DFT results

P-3m1 TiS2(0001) on Pm-3m KMnF3(111) by r²SCAN+rVV10 with HSE06 band edges => valence band offset (TiS2 relative to KMnF3) 0.978 eV, conduction band offset (TiS2 relative to KMnF3) -3.48 eV
trigonal Ta2C(0001) deposited on cubic K2SiF6(111) by r²SCAN+rVV10 with HSE06 band edges (remark: this method failed a lab check: a barrier's change between two metals on one substrate) => φ_Bn 4.74 eV, φ_Bp 5.46 eV
Au(111)–wolframite-type MgWO4(010) interface by r²SCAN+rVV10 (remark: this method failed a lab check: a work of adhesion's change between two substrates) => ideal work of separation 0.520 J m⁻², work of adhesion (limited to the metal's work of cohesion) 0.519 J m⁻², θ_c 125 degrees
Ti(0001)/1L Bi2Te3 by r²SCAN+rVV10 (remark: the sheet didn't stay whole) => unrelaxed work of separation W_sep 2.80 J m⁻², vertical distance between the monolayer and the surface 2.26 Å, WF of the contact 4.65 eV, sheet-induced vacuum level shift -0.353 eV
cubic GeTe(111) covered by hexagonal Nb2AlC(0001) by r²SCAN+rVV10 (remark: this method failed a lab check: work of separation) => ideal work of separation 2.82 J m⁻²
Fm-3m NdSe(100) on P63/mmc SrAgP(10-14), fit 2 by r²SCAN+rVV10 (remark: this method failed a lab check: work of separation) => ideal work of separation 0.926 J m⁻²
fcc Rh(100) covered by orthorhombic ZrSi(010), coincidence cell 2 by r²SCAN+rVV10 => ideal work of separation 4.91 J m⁻², minimum distance across the interface d_min 2.25 Å, Φ(ZrSi) − Φ(Rh) -0.618 eV
SnHf3O8(11-1) (P2) by r2SCAN => surface energy γ 1.5 J m⁻²